Calculated properties

Within r2SCAN+rVV10//rev-vdW-DF2, the reaction AlCl3* → AlCl2* + Cl* on Al-terminated Al3Ti(110) precovered with 17.9 Ti per nm² (1.4 nm² cell) (remark: the same calculation in rev-vdW-DF2 missed its lab check on clean surfaces' barriers; the surface itself rearranges; may include the slab's own magnetism; the program warned about an electronic state; an adsorbed state may be short-lived; it may split as it lands) is found to have an activation energy (Ea) relative to the adsorbed reactant state of 0.13 eV.
Within r2SCAN+rVV10//rev-vdW-DF2, the reaction (CH3)2NNH2* → N(CH3)2* + NH2* on Mo(110) precovered with 2.3 (Cp) per nm² (slab cell with a surface area of 1.75 nm²) (remark: the same calculation in rev-vdW-DF2 missed its lab check on clean surfaces' barriers) is found to have an activation energy (Ea) relative to the adsorbed reactant state of 0.30 eV.
the reaction Rh(PF3)2* → Rh(PF3)* + PF3* on Rh(100) was studied in optB88-vdW//rev-vdW-DF2 (remark: the same calculation in rev-vdW-DF2 missed its lab check; a ligand is bound by another atom than usual; an earlier saddle may be higher), where its activation energy (Ea) relative to the adsorbed reactant state equals 0.06 eV.
the reaction Ir(C2H4)2(acac)* → Ir(C2H4)2* + acac* on Ir(111) precovered with 23.0 B per nm² (1.61 nm² cell, acac: acetylacetonate) was studied in rev-vdW-DF2 (remark: this method missed its lab check on clean surfaces' barriers; the layer has a lower arrangement that the search missed; the barrier may be too high, as the path starts above the reactants' lowest state; the search may have missed a lower arrangement of the layer; the saddle is mainly another motion than the bond's breaking), where its activation energy (Ea) relative to the adsorbed reactant state equals 0.64 eV and its transition-state energy relative to the gas-phase reactant equals -2.07 eV.
H loss from SiHCl3* to give SiCl3* and H* on the Si-terminated (10-12) facet of NbSi2 already carrying 9.1 Cl adatoms per nm² (slab cell with a surface area of 1.53 nm²) was studied in optB88-vdW//rev-vdW-DF2 (remark: the same calculation in rev-vdW-DF2 missed its lab check on clean surfaces' barriers; the surface itself rearranges; the layer rearranges into a lower form than its reference; an adsorbed state may be short-lived; the layer has a lower arrangement that the search missed; counts from the reactant's rearranged layer; the top may be too high, as its layer is in a higher form than the reactant's; the search may have missed a lower arrangement of the layer; may include a further rebuilding of the surface), where its activation energy (Ea) relative to the adsorbed reactant state equals 1.91 eV.
Si3H8* → SiH3SiHSiH3* + H* on the Si-terminated NiSi2(111) surface with 5.2 CH2CHCH2/nm² preadsorbed (slab cell with a surface area of 1.15 nm²) was studied in optB88-vdW//rev-vdW-DF2 (remark: the same calculation in rev-vdW-DF2 missed its lab check on clean surfaces' barriers; the surface itself rearranges; the layer has a lower arrangement that the search missed; the layer rearranges into a lower form than its reference; the search may have missed a lower arrangement of the layer; the barrier may be too low, as DFT didn't follow the whole path), where its activation energy (Ea) relative to the adsorbed reactant state equals 1.56 eV and its reverse barrier referenced to the products adsorbed separately equals 1.14 eV.
Within rev-vdW-DF2, the reaction TiI4* → TiI3* + I* on Al-terminated γ-TiAl(110) precovered with 8.8 H per nm² (slab cell with a surface area of 1.37 nm²) (remark: this method missed its lab check on clean surfaces' barriers; DFT didn't follow the whole path) is found to have an activation energy (Ea) relative to the adsorbed reactant state of 0.21 eV and a transition-state energy relative to the gas-phase reactant of -2.41 eV.
the reaction Hf(MeCp)2* → Hf(MeCp)* + (MeCp)* on Hf/N-terminated HfN(100) was studied in optB88-vdW//rev-vdW-DF2 (remark: the same calculation in rev-vdW-DF2 missed its lab check; only an estimate, as no saddle converged), where its activation energy (Ea) relative to the adsorbed reactant state equals 0.63 eV.
the reaction AlI3* → AlI2* + I* on Al-terminated θ-CuAl2(001) precovered with 15.7 Al per nm² (slab cell with a surface area of 1.46 nm²) was studied in RPBE//rev-vdW-DF2 (remark: an adsorbed state may be short-lived), where its activation energy (Ea) relative to the adsorbed reactant state equals 0.07 eV.
Within rev-vdW-DF2, the reaction Ru(chd)(CO)* → Ru(CO)* + chd* on Al/Ru-terminated RuAl(110) (chd: 1,3-cyclohexadiene) (remark: this method missed its lab check; the saddle has no imaginary mode on a rigid slab; close to its periodic image, so may depend on the cell's size; DFT didn't follow the whole path) is found to have an activation energy (Ea) relative to the adsorbed reactant state of 1.11 eV.
Within r2SCAN+rVV10//rev-vdW-DF2, the splitting of adsorbed SiH2F2 into adsorbed SiHF2 and one hydrogen adatom on the silicon-terminated (210) face of HfSi (axis lengths b < c < a) (remark: the same calculation in rev-vdW-DF2 missed its lab check; the top lies below the separated reactants or products) is found to have an activation energy (Ea) relative to the adsorbed reactant state of 0.34 eV and a transition-state energy relative to the gas-phase reactant of -1.17 eV.
adsorbed SiH2I2 → adsorbed SiH2I + adsorbed I on Co/Si-terminated CoSi(100) bearing 2.6 acac ligands per nm² (1.56 nm² cell, acac: acetylacetonate) was studied in r2SCAN+rVV10//rev-vdW-DF2 (remark: the same calculation in rev-vdW-DF2 missed its lab check on clean surfaces' barriers; it may split as it lands; the slab's lower magnetic state isn't used), where its activation energy (Ea) relative to the adsorbed reactant state equals 0.30 eV.
Within rev-vdW-DF2, the reaction H2* → 2 H* on Si-terminated Mo3Si(110) precovered with 17.7 H per nm² (1.35 nm² cell) (remark: this method missed its lab check on clean surfaces' barriers; an adsorbed state may be short-lived; the layer rearranges into a higher form than its reference, and a lower one may exist; the search may have missed a lower arrangement of the layer) is found to have an activation energy (Ea) relative to the adsorbed reactant state of 0.55 eV.
Within rev-vdW-DF2, the splitting of surface-bound SiCl4 into surface-bound SiCl3 and one chlorine adatom on the Si termination of C54-TiSi2(111) precovered with C6H6 at an areal density of 1.7 nm⁻² (slab cell with a surface area of 1.82 nm²) (remark: this method missed its lab check on clean surfaces' barriers) is found to have an activation energy (Ea) relative to the adsorbed reactant state of 0.53 eV and a transition-state energy relative to the gas-phase reactant of 0.02 eV.
WOCl4(ads) → WCl4(ads) + O(ads) on tetragonal WSi2(112) (Si termination, O precoverage 12.1 nm⁻²) (slab cell with a surface area of 1.24 nm²) was studied in rev-vdW-DF2 (remark: this method missed its lab check on clean surfaces' barriers; the surface itself rearranges; it may split as it lands; the barrier may be far too high, as the path may not begin at the reactant's lowest pose; the layer rearranges into a higher form than its reference, and a lower one may exist; may include a further rebuilding of the surface), where its activation energy (Ea) relative to the adsorbed reactant state equals 2.15 eV.
cleavage of Si2H6* into SiH3SiH2* + H* on a δ-Ni2Si(100) slab (cell axes b < a < c) terminated by Ni and pre-covered by 5.7 Cl per nm² (slab cell with a surface area of 1.05 nm²) was studied in RPBE//rev-vdW-DF2 (remark: the layer rearranges into a higher form than its reference, and a lower one may exist; it may split as it lands; the barrier may be too high, as the path starts above the reactants' lowest state; the saddle has no imaginary mode on a rigid slab), where its activation energy (Ea) relative to the adsorbed reactant state equals 0.82 eV.
Within r2SCAN+rVV10//rev-vdW-DF2, CH3CHCH2* scission to CH2CHCH2* + H* on Si-terminated IrSi (011) (axis convention b < a < c) precovered by 5.1 Cl nm⁻² (slab cell with a surface area of 1.57 nm²) (remark: the same calculation in rev-vdW-DF2 missed its lab check on clean surfaces' barriers; the layer rearranges into a higher form than its reference, and a lower one may exist) is found to have an activation energy (Ea) relative to the adsorbed reactant state of 0.50 eV, a reverse barrier referenced to the products adsorbed separately of 0.78 eV and a difference in gas-referenced transition-state energy between the covered and clean surfaces (covered − clean) of 0.46 eV.
Within RPBE//rev-vdW-DF2, N2O(ads) → N2(ads) + O(ads) on Ru(0001) at a CH2CHCHCH2 precoverage of 2.0 nm⁻² (slab cell with a surface area of 1.02 nm²) is found to have an activation energy (Ea) relative to the adsorbed reactant state of 0.17 eV, a reverse barrier referenced to the products adsorbed separately of 3.04 eV and a transition-state energy relative to the gas-phase reactant of -0.19 eV.
the cleavage of adsorbed SiH3Cl to adsorbed SiH2Cl plus adsorbed H on Ni/Si-terminated NiSi(111) precovered to 1.9 dmap per nm² (1.54 nm² cell, dmap: 1-dimethylamino-2-propoxide) was studied in rev-vdW-DF2 (remark: this method missed its lab check on clean surfaces' barriers; the layer has a lower arrangement that the search missed), where its activation energy (Ea) relative to the adsorbed reactant state equals 0.15 eV and its transition-state energy relative to the gas-phase reactant equals -0.52 eV.
Within rev-vdW-DF2, the surface reaction CH3CHC_ads → CH2CHC_ads + H_ads on single-crystal Pt(111) (remark: this method missed its lab check) is found to have an activation energy (Ea) relative to the adsorbed reactant state of 0.94 eV.
Within r2SCAN+rVV10//rev-vdW-DF2, AlHCl2(ads) → AlCl2(ads) + H(ads) on Al-terminated NiAl(100) (remark: the same calculation in rev-vdW-DF2 missed its lab check) is found to have an activation energy (Ea) relative to the adsorbed reactant state of 0.45 eV and a transition-state energy relative to the gas-phase reactant of -2.32 eV.
the surface reaction cyclo[CH(SiH)CHCHCHCH](ads) → cyclo[CH(Si)CHCHCHCH](ads) + H(ads) on Ti5Si3(0001) with mixed Si/Ti termination was studied in optB88-vdW//rev-vdW-DF2 (remark: the same calculation in rev-vdW-DF2 missed its lab check; the program warned about an electronic state; the barrier may be too low, as DFT didn't follow the whole path; the barrier may be far too high, as the path may not begin at the reactant's lowest pose), where its activation energy (Ea) relative to the adsorbed reactant state equals 0.66 eV.
the surface reaction CF2C(O)CC(CF2)O* → CF2C(O)CC(CF)O* + F* over η2-CuAl(001) (Al/Cu termination, b < c < a setting) was studied in r2SCAN+rVV10//rev-vdW-DF2 (remark: the same calculation in rev-vdW-DF2 missed its lab check; the saddle has no imaginary mode on a rigid slab), where its activation energy (Ea) relative to the adsorbed reactant state equals 0.31 eV.
Within optB88-vdW//rev-vdW-DF2, the reaction CHCHCHC* → CHCHC* + CH* on Mo/Si-terminated tetragonal MoSi2(110) (remark: the same calculation in rev-vdW-DF2 missed its lab check) is found to have an activation energy (Ea) relative to the adsorbed reactant state of 1.41 eV.